Crystal & Space group & measured & Functional & Calculated band gap [eV] \\
\hline
hexagonal Sr$_3$PdSn$_3$Bi$_2$ & No. 189 & - & BEEF-vdW & 0.00 \\
As2O3 & C2 & As2O3 (phase not stated): band gap 4.0 eV (approximate value) & HSE12s & 4.74 \\